Computed values

Formula, Case, Theory, Remark, Result
missing As atom near the interface of an Al2O3 film on In0.5Ga0.5As(110), "7.1 Å into the In0.5Ga0.5As from interface 1, the upper (110) face of In0.5Ga0.5As against Al2O3, site bonded to 2 Ga + 2 In", HSE06, one site in one model; includes a wider rearrangement of the stack; this method missed its lab check, effective correlation energy U for defect charge q = -1 0.69 eV; effective correlation energy U for defect charge q = -2 -0.12 eV
interstitial O near the interface of amorphous Hf0.5Zr0.5O2 on amorphous SiO2, "5.8 Å into the amorphous Hf0.5Zr0.5O2 from interface 2, bonded to 2 O at charge +2, bonded to 1 Hf + 2 Zr at charge -2", HSE06, one site in one model; its depth differs with its charge; this method missed its lab check, effective correlation energy U for defect charge q = +1 -0.52 eV; effective correlation energy U for defect charge q = 0 1.57 eV
vacant O site near the amorphous Al2O3/monolayer WSe2 interface, "within a-Al2O3, 4.3 Å beyond interface 2, first shell of 3 Al", HISS, one site in one model; includes a wider rearrangement of the stack; the defect moves or rebonds away from this site; not converged with the cell's size; a lower structure may be missing; the same calculation in HSE06 missed its lab check, effective correlation energy U for defect charge q = +1 -1.89 eV
H at an interstitial site near the interface of h-BN on monolayer WSe2, "3.3 Å into the h-BN from interface 2, bonded to 1 N at charge +1, bonded to 2 B at charge -1", HSE06+D3(BJ), one site in one model; includes a wider rearrangement of the stack; not converged with the cell's size; this method missed its lab check, effective correlation energy U for defect charge q = 0 -1.55 eV
an O vacancy near the interface of amorphous ZrO2 on amorphous Al2O3, "0.6 Å into the amorphous ZrO2 from interface 1, at a site bonded to 3 Zr", TASK, one site in one model; not converged with the cell's size; a lower structure may be missing; the same calculation in HSE06 missed its lab check, effective correlation energy U for defect charge q = +1 -0.14 eV
H_i near SiO2/4H-SiC on the polar (0001) and (0001̄) faces (model 3), "1.2 Å into a-SiO2 from interface 1 (Si-face 4H-SiC(0001)/SiO2), coordinated by 1 C in charge state +1, by 1 Si in charge state -1", r2SCAN, one site in one model; the same calculation in HSE06 missed its lab check, effective correlation energy U for defect charge q = 0 0.96 eV
N on O's site near the interface of SiO2 on the polar faces of Al0.25Ga0.75N, "5.5 Å into the amorphous SiO2 from interface 2, the N face, (000-1), of Al0.25Ga0.75N against SiO2, at a site bonded to 2 Si", TASK, one site in one model; not converged with the cell's size; the same calculation in HSE06 missed its lab check, effective correlation energy U for defect charge q = +1 0.80 eV
Ga_Al defect near the Al2O3-on-GaN(0001) interface, "depth 4.9 Å in a-Al2O3 from interface 2 with the N face (000-1) of GaN, site with 5 O neighbours", r2SCAN, one site in one model; includes a wider rearrangement of the stack; not converged with the cell's size; the same calculation in HSE06 missed its lab check, effective correlation energy U for defect charge q = -1 -1.75 eV
interstitial O in amorphous In-Ga-Zn oxide (In:Ga:Zn = 2:3:1), "at a site where it rests at charge 0 as a peroxide ion, with O bonded to In at 2.11 Å, In at 2.17 Å, and O bonded to In at 2.12 Å, In at 2.12 Å", r2SCAN, "a learned potential made the glass; not checked against measurements, and a related check on crystals missed; a single hole may be bound too weakly; one site in one model; includes a lasting rearrangement of the glass; a lower form of another sort isn't counted; the holes would rather be in the valence band", effective U of the defect -0.50 eV
interstitial oxygen near the SiO2/Si(111) heterointerface, "in a-SiO2, 2.9 Å from interface 1, nearest neighbours 1 O + 1 Si (q = 0) and 2 Si (q = -2)", r2SCAN, one site in one model; includes a wider rearrangement of the stack; the same calculation in HSE06 missed its lab check, effective correlation energy U for defect charge q = -1 -0.83 eV
N_O point defect close to the interface of amorphous SiO2 on amorphous InGaZnO4, "a-InGaZnO4 side, 6.5 Å from interface 1, local coordination 1 Ga + 1 In + 1 Zn", TASK, one site in one model; includes a wider rearrangement of the stack; a lower state of another sort isn't counted; not converged with the cell's size; an unsure charge correction; the same calculation in HSE06 missed its lab check, effective correlation energy U for defect charge q = +4 1.21 eV
interstitial O near the SiO2/GaN interfaces on both polar faces, "0.8 Å into the amorphous SiO2 from interface 1, the Ga face, (0001), of GaN against SiO2, bonded to 2 Ga + 1 Si at charge +1, bonded to 1 Ga + 1 Si at charge -2", HISS, one site in one model; the defect moves or rebonds away from this site; the same calculation in HSE06 missed its lab check, effective correlation energy U for defect charge q = 0 1.95 eV; effective correlation energy U for defect charge q = -1 -0.31 eV
near-interfacial C_i defect in the Al2O3-on-4H-SiC(0001) structure, "0.7 Å into the amorphous Al2O3 from interface 1, the Si face, (0001), of 4H-SiC against Al2O3, bonded to 1 C + 3 Si at charge +2, bonded to 4 Si at charge -2", HISS, one site in one model; includes a wider rearrangement of the stack; the defect moves or rebonds away from this site; not converged with the cell's size; the same calculation in HSE06 missed its lab check, effective correlation energy U for defect charge q = -1 -1.04 eV
hydrogen interstitial near the interface between orthorhombic HfO2(100) and amorphous Al2O3, "6.3 Å inside o-HfO2 from interface #2, 1 O neighbours at charge +1, 2 Hf neighbours at charge -1", r2SCAN, "one site in one model; the H stays a proton, with its electrons on the stack's own atoms; its depth differs with its charge; the same calculation in HSE06 missed its lab check", effective correlation energy U for defect charge q = 0 -3.10 eV
N on O's site in amorphous In-Ga-Zn oxide (In:Ga:Zn = 2:2:1), "at an O site originally bonded to Ga at 1.86 Å, Ga at 1.92 Å, In at 2.17 Å", HSE06, "a learned potential made the glass; not checked against measurements, and a related check on crystals missed; a single hole may be bound too weakly; one site in one model", effective U of the defect -0.19 eV
an O vacancy near the interface of Al2O3 on Ga-terminated GaAs(001), "0.1 Å into the amorphous Al2O3 from interface 2, the lower cation-terminated (001) face of GaAs against Al2O3, at a site bonded to 1 Al + 2 Ga", HISS, one site in one model; the same calculation in HSE06 missed its lab check, effective correlation energy U for defect charge q = 0 2.19 eV; effective correlation energy U for defect charge q = -1 -0.26 eV
vacant O site near the amorphous SiO2/monolayer MoS2 interface, "within a-SiO2, 7.3 Å beyond interface 2, first shell of 2 Si", r2SCAN+rVV10, one site in one model; not converged with the cell's size; the same calculation in HSE06 missed its lab check, effective correlation energy U for defect charge q = +1 -2.31 eV
O_i near the interfaces of the Hf0.5Zr0.5O2/SiO2/Si(001) stack, "1.5 Å into the amorphous SiO2 from interface 2, the first interface of SiO2 with Hf0.5Zr0.5O2, bonded to 1 O + 1 Si at charge 0, bonded to 2 Si at charge -2", HISS, one site in one model; the defect moves or rebonds away from this site; not converged with the cell's size; its depth differs with its charge; the same calculation in HSE06 missed its lab check, effective correlation energy U for defect charge q = -1 -1.15 eV
an O vacancy near the interface of orthorhombic Hf0.5Zr0.5O2(100) on amorphous Al2O3, "2.3 Å into the amorphous Al2O3 from interface 1, at a site bonded to 3 Al", TASK, one site in one model; a lower structure may be missing; the same calculation in HSE06 missed its lab check, effective correlation energy U for defect charge q = +1 -0.83 eV
Ge vacancy near the Si(001)/pseudomorphic Ge interface, "5.1 Å deep on the Ge side of interface 1, 4 Ge bonds at the site", TASK, one site in one model; the same calculation in HSE06 missed its lab check, effective correlation energy U for defect charge q = -1 0.27 eV
V_Si near the Si3N4/Si(001) interface, "3.8 Å deep on the Si side of interface 1, 4 Si bonds at the site", HISS, one site in one model; the defect moves or rebonds away from this site; includes a wider rearrangement of the stack; the carrier is trapped on other atoms nearby; not converged with the cell's size; the same calculation in HSE06 missed its lab check, effective correlation energy U for defect charge q = +1 -0.25 eV
interstitial O near the a-HfO2/a-InGa3Zn2O8 interface, "0.1 Å into the amorphous HfO2 layer from interface #2, charge-+2 geometry bonded to 1 Hf + 2 O, charge--2 geometry bonded to 2 Hf + 1 In", HISS, one site in one model; not converged with the cell's size; the same calculation in HSE06 missed its lab check, effective correlation energy U for defect charge q = -1 -1.01 eV
N vacancy in the vicinity of the a-Si3N4/a-Al2O3 interface, "within a-Si3N4, 4.1 Å beyond interface 2, first shell of 2 Si", r2SCAN, one site in one model; its rebonding leaves an atom further out short of a bond; the same calculation in HSE06 missed its lab check, effective correlation energy U for defect charge q = +1 2.52 eV
"O vacancy near the interface of a ZrO2 and SiO2 bilayer on Si(001), ZrO2 outermost", "interface 3, second contact of SiO2 with ZrO2, 2.7 Å into a-SiO2, Si/Zr coordination 1/1", TASK, one site in one model; includes a wider rearrangement of the stack; the same calculation in HSE06 missed its lab check, effective correlation energy U for defect charge q = +1 0.13 eV